PBEsol on r2SCAN geometries predicts that Ir migration by the vacancy mechanism in IrAl [Pm-3m] (self-diffusion) (remark: not checked against measurements; activation energies built on it missed their lab check) has a migration barrier in all three dimensions of 4.93 eV.
DFT-r2SCAN gives Sb migration by the vacancy mechanism in Zr [P63/mmc] (on Zr's site, paired with a vacancy of Zr) (remark: not checked against measurements) a migration energy in the (001) plane of 1.07 eV, an upper bound on the 3D migration barrier of 1.39 eV, a maximum saddle-point energy of the dopant-moving jumps, with the lowest dopant–vacancy pair as zero of 1.07 eV and an Eb(solute–vacancy), with Eb > 0 for attraction of 0.26 eV.
RPBE predicts that diffusion of the interstitial Al in bulk WC-type TaN (remark: not checked against measurements) has a barrier to migration of 2.27 eV.
DFT-r2SCAN gives vacancy-mediated migration of nickel in Mo3Al [Pm-3n] (on Mo's site, paired with a vacancy of Mo) (remark: not checked against measurements; an upper bound; activation energies built on it missed their lab check) a migration energy along [010] of 2.93 eV, an upper bound on the 3D migration barrier of 3.09 eV and a maximum saddle-point energy of the dopant-moving jumps, with the lowest dopant–vacancy pair as zero of 1.91 eV.
DFT-r2SCAN gives carbon-vacancy-assisted migration of carbon-site selenium in C [Fd-3m] (path: the lowest for long-range travel, charge 0) (remark: depends on the cell's size) an activation barrier for hopping of 8.78 eV.
DFT-r2SCAN predicts that migration of the indium interstitial in Ta2N [P-31m] (remark: not checked against measurements) has a migration energy in the (001) plane of 1.64 eV, an upper bound on the 3D migration barrier of 3.29 eV and a transition-state solution energy of In, highest saddle, vs. elemental bulk In of 10.77 eV.
RPBE gives diffusion of the interstitial B in bulk CsCl-type RuAl (remark: not checked against measurements) a barrier to migration of 1.29 eV.
DFT-r2SCAN gives diffusion of the pair of substitutional Nb and a vacancy on Al sites along the Σ5 (210)[001] symmetric tilt grain boundary in L12 Al3Sc (remark: not checked against measurements) a migration energy along [001] of 1.05 eV, a migration energy along [1-20] of 1.61 eV, a lowest activation energy for migration along the boundary minus that in the bulk of -0.30 eV and a migration barrier in the easiest direction minus the bulk's, plus the segregation energy of -1.61 eV.
DFT-PBEsol gives migration of the platinum interstitial in B1 MgO (path: the lowest for long-range travel, charge 0) (remark: not checked against measurements) an activation barrier for hopping of 0.86 eV, an activation volume for migration (positive when the barrier increases with pressure) of 0.3 Å3, a strain derivative of the migration barrier for biaxial strain in the (001) plane (tensile positive), minimum over orientations of -41 meV/%, a dE_m/dε for in-plane biaxial strain, (001) plane (ε > 0 in tension, max. over orientations) of 69 meV/%, a min. dE_m/dε over orientations (uniaxial stress ∥ [110], tensile ε > 0) of -38 meV/% and a max. dE_m/dε over orientations (uniaxial stress ∥ [110], tensile ε > 0) of 64 meV/%.
optB86b-vdW on r2SCAN geometries predicts that vacancy-mediated migration of gallium in ZrB2 [P6/mmm] (on Zr's site, paired with a vacancy of Zr) (remark: not checked against measurements; activation energies built on it missed their lab check) has a migration energy in the (001) plane of 4.64 eV, an upper bound on the 3D migration barrier of 8.54 eV and a maximum saddle-point energy of the dopant-moving jumps, with the lowest dopant–vacancy pair as zero of 4.64 eV.
PBEsol on r2SCAN geometries predicts that vacancy-mediated migration of indium in HfN [Fm-3m] (on N's site, paired with a vacancy of N) (remark: not checked against measurements; activation energies built on it missed their lab check) has a migration barrier in all three dimensions of 3.31 eV and a maximum saddle-point energy of the dopant-moving jumps, with the lowest dopant–vacancy pair as zero of 2.74 eV.
RPBE on r2SCAN geometries predicts that vacancy-mediated migration of niobium in Pd2Si [P-62m] (on Pd's site, paired with a vacancy of Pd) (remark: not checked against measurements; activation energies built on it missed their lab check) has a migration energy in the (001) plane of 1.65 eV and a maximum saddle-point energy of the dopant-moving jumps, with the lowest dopant–vacancy pair as zero of 1.65 eV.
optB86b-vdW on r2SCAN geometries gives Hf migration by the vacancy mechanism in Ni2Si [Pnma] (on Ni's site, paired with a vacancy of Ni, axes b < a < c) (remark: not checked against measurements; activation energies built on it missed their lab check) a migration energy along [100] of 1.85 eV, an upper limit of the migration energy within the (001) plane of 1.87 eV, an upper bound on the 3D migration barrier of 2.11 eV and a maximum saddle-point energy of the dopant-moving jumps, with the lowest dopant–vacancy pair as zero of 1.87 eV.
PBEsol on r2SCAN geometries gives migration of the palladium interstitial in Hf [P63/mmc] (remark: not checked against measurements; activation energies built on it missed their lab check) a migration energy in the (001) plane of 0.03 eV and a migration barrier in all three dimensions of 0.09 eV.
DFT-r2SCAN predicts that vacancy-mediated migration of platinum in RhSi [Pnma] (on Si's site, paired with a vacancy of Si, axes b < a < c) (remark: not checked against measurements; an upper bound; activation energies built on it missed their lab check) has a migration energy along [010] of 0.66 eV, an upper bound on the 3D migration barrier of 1.94 eV and a maximum saddle-point energy of the dopant-moving jumps, with the lowest dopant–vacancy pair as zero of 0.05 eV.
DFT-r2SCAN gives migration of the cadmium interstitial in MoC [P-6m2] (remark: not checked against measurements) a migration energy in the (001) plane of 1.77 eV, an upper bound on the 3D migration barrier of 3.44 eV, a transition-state solution energy of Cd, highest saddle, vs. elemental bulk Cd of 14.07 eV, a ΔE (true interstitial − most stable form, on a host atom's site) of 1.48 eV and a migration barrier for purely interstitial diffusion, without occupying a host lattice site of 3.13 eV.
rev-vdW-DF2 gives diffusion of the interstitial C in bulk C54 TiSi2 (remark: the same calculation in r2SCAN missed its lab check) a barrier to migration of 0.85 eV.
DFT-r2SCAN gives nitrogen-vacancy-assisted migration of nitrogen-site beryllium in TiAlN2 [I41/amd] (an ordered alloy) (remark: not checked against measurements; activation energies built on it missed their lab check) a migration energy along [010] of 2.40 eV, an upper bound on the 3D migration barrier of 2.46 eV and a maximum saddle-point energy of the dopant-moving jumps, with the lowest dopant–vacancy pair as zero of 1.34 eV.
DFT-r2SCAN gives diffusion of the interstitial H along the Σ5 (210)[001] symmetric tilt grain boundary in diamond-cubic Si (charge 0) (remark: not checked against measurements; a filled level lies in the conduction band, so the defect's own charge may not be the cell's) a migration energy along [1-20] of 0.67 eV, a lowest activation energy for migration along the boundary minus that in the bulk of -0.01 eV and a migration barrier in the easiest direction minus the bulk's, plus the segregation energy of -0.42 eV.
DFT-r2SCAN gives migration of the sodium interstitial in Ta4N3 [I4/mmm] (vacancy-ordered rock-salt structure) (remark: not checked against measurements; the ideal crystal is unstable in this method) a migration energy in the (001) plane of 2.02 eV, a migration barrier in all three dimensions of 2.79 eV and a transition-state solution energy of Na, highest saddle, vs. elemental bulk Na of 10.78 eV.
DFT-r2SCAN predicts that migration of the rhodium interstitial in NiSi [Pnma] (axes b < a < c) (remark: not checked against measurements) has a migration energy along [010] of 2.84 eV, a migration energy in the (001) plane of 3.28 eV, an upper bound on the 3D migration barrier of 3.34 eV, a transition-state solution energy of Rh, highest saddle, vs. elemental bulk Rh of 2.91 eV, a ΔE (true interstitial − most stable form, on a host atom's site) of 1.76 eV and a migration barrier for purely interstitial diffusion, without occupying a host lattice site of 1.51 eV.
RPBE predicts that diffusion of the interstitial B along the (211) twin boundary in C11b WSi2 (remark: not checked against measurements; some host atoms leave their sites in the lowest form) has a migration energy along [1-20] of 1.03 eV, a migration energy along [21-5] of 1.03 eV, a lowest activation energy for migration along the boundary minus that in the bulk of -0.36 eV and a migration barrier in the easiest direction minus the bulk's, plus the segregation energy of -2.00 eV.
DFT-r2SCAN predicts that migration of the potassium interstitial in cubic BN (path: the lowest for long-range travel, charge +1) (remark: not checked against measurements) has an activation barrier for hopping of 1.47 eV.
PBEsol on r2SCAN geometries gives migration of the zinc interstitial in CoSi2 [Fm-3m] (remark: not checked against measurements) a migration barrier in all three dimensions of 2.79 eV and a transition-state solution energy of Zn, highest saddle, vs. elemental bulk Zn of 4.22 eV.
PBEsol on r2SCAN geometries gives migration of the sodium interstitial in TiC [Fm-3m] (remark: not checked against measurements) a migration barrier in all three dimensions of 3.50 eV, a transition-state solution energy of Na, highest saddle, vs. elemental bulk Na of 10.65 eV, a ΔE (true interstitial − most stable form, on a host atom's site) of 2.85 eV and a migration barrier for purely interstitial diffusion, without occupying a host lattice site of 0.78 eV.
DFT-r2SCAN gives Mg migration by the interstitial mechanism in TiB2 [P6/mmm] (remark: not checked against measurements) a migration energy in the (001) plane of 0.62 eV, a migration barrier in all three dimensions of 1.53 eV, a ΔE (true interstitial − most stable form, on a host atom's site) of 0.13 eV and a migration barrier for purely interstitial diffusion, without occupying a host lattice site of 0.49 eV.
DFT-HSE06 gives migration of the potassium interstitial in CaF2 [Fm-3m] (path: the lowest for long-range travel, charge +1) (remark: not checked against measurements) an activation barrier for hopping of 2.18 eV, an activation volume for migration (positive when the barrier increases with pressure) of 9.2 Å3, a strain derivative of the migration barrier for biaxial strain in the (001) plane (tensile positive), minimum over orientations of -86 meV/%, a dE_m/dε for in-plane biaxial strain, (001) plane (ε > 0 in tension, max. over orientations) of -63 meV/%, a min. dE_m/dε over orientations (uniaxial stress ∥ [110], tensile ε > 0) of -81 meV/% and a max. dE_m/dε over orientations (uniaxial stress ∥ [110], tensile ε > 0) of 48 meV/%.
DFT-r2SCAN predicts that N migration by the interstitial mechanism in zinc-blende InP [F-43m] (path: the lowest for long-range travel, charge +1) (remark: a change of spin could lower the barrier) has an activation barrier for hopping of 1.55 eV.
DFT-r2SCAN gives diffusion of the interstitial B along the coincidence interface of Al3Sc(111) with Ta-terminated WC-type TaN(0001) (matched at 1:4 surface cells, rotated by 0°, TaN strained by -1.6% and -1.6%) (remark: this method missed its lab check; an idealized interface) a migration energy along [10-1] of 1.94 eV, a migration energy along [-12-1] of 1.94 eV, a lowest activation energy for migration along the boundary minus that in the bulk of 0.21 eV and a migration barrier in the easiest direction minus the bulk's, plus the segregation energy of -0.72 eV.
RPBE on r2SCAN geometries predicts that vacancy-mediated migration of zirconium in W [Pm-3n] (on W's site, paired with a vacancy of W) (remark: not checked against measurements) has a migration energy along [100] of 3.62 eV, an upper bound on the 3D migration barrier of 3.80 eV, a maximum saddle-point energy of the dopant-moving jumps, with the lowest dopant–vacancy pair as zero of 0.18 eV and an Eb(solute–vacancy), with Eb > 0 for attraction of 0.70 eV.
DFT-r2SCAN predicts that diffusion of the interstitial H along the coincidence interface of Al-terminated θ-CuAl2(001) with N-terminated WC-type TaN(0001) (matched at 3:15 surface cells, rotated by 15°, TaN strained by 0.1% and -3.7%) (remark: this method missed its lab check; an idealized interface) has a migration energy along [010] of 0.89 eV, a migration energy along [-100] of 0.89 eV, a lowest activation energy for migration along the boundary minus that in the bulk of 0.79 eV and a migration barrier in the easiest direction minus the bulk's, plus the segregation energy of 0.25 eV.
DFT-r2SCAN predicts that vacancy-mediated migration of indium in Ta2C [P-3m1] (on Ta's site, paired with a vacancy of Ta) (remark: not checked against measurements; activation energies built on it missed their lab check) has a migration energy in the (001) plane of 4.06 eV, an upper bound on the 3D migration barrier of 6.42 eV and a maximum saddle-point energy of the dopant-moving jumps, with the lowest dopant–vacancy pair as zero of 1.91 eV.